Simulation summary

Task: estimate the HSE06@PBE result for a (010) slab of Ga2AlN3 (Imm2) (t_film = 14.3 Å).
Answer: CBM depth below vacuum 3.52 eV

Q: What does DFT-LDA give for a freestanding sheet of ScGe2SbS5 (P3m1) (1 monolayer) (remark: doubtful)?
A: The CBM depth below vacuum is 5.79 eV.

Q: What does HSE06 hybrid DFT give for the (100) surface of Al5P4As (I-4) (17.6 Å film)?
A: The CBM depth below vacuum is 4.39 eV.

Q: What does HSE06 hybrid DFT give for a (110) slab of zinc-blende indium antimonide (t_film = 9.2 Å)?
A: The CBM depth below vacuum is 3.56 eV.
Experiment gives it an electron affinity of 4.59 eV (single crystal, (110) face, photoelectric threshold minus gap).

Task: estimate the PBE+D3(BJ) result for a freestanding sheet of tungsten dioxide (R3m) (1 monolayer).
Answer: CBM depth below vacuum 4.97 eV

Task: estimate the PBE0@PBE result for the (0001) surface of beta-Ge3N4 (P63/m) (7.8 Å film).
Answer: CBM depth below vacuum 4.56 eV

Q: What does GGA-PBEsol give for a (10-10) slab of 2H-silicon (hydrogen-terminated film, 10.0 Å thick)?
A: The CBM depth below vacuum is 3.81 eV.

Q: What does AM05 give for a (11-20) slab of Ga2PBi (R3m) (t_film = 8.4 Å)?
A: The CBM depth below vacuum is 3.55 eV.

Task: estimate the LDA+SOC result for a sheet of 3R-WS2 (R3m) (1 layer).
Answer: CBM depth below vacuum 4.13 eV

Task: estimate the rev-vdW-DF2 result for a sheet of GeSb2Te4 (R3m) (1 layer) (remark: doubtful).
Answer: CBM depth below vacuum 4.38 eV

Q: What does HSE06@PBE give for a freestanding sheet of bismuth(III) sulfide (R-3m) (3-layer-thick film)?
A: The CBM depth below vacuum is 5.13 eV.

Task: estimate the r2SCAN meta-GGA result for a (010) slab of PtGeO3 (Cc) (t_film = 17.6 Å).
Answer: CBM depth below vacuum 5.28 eV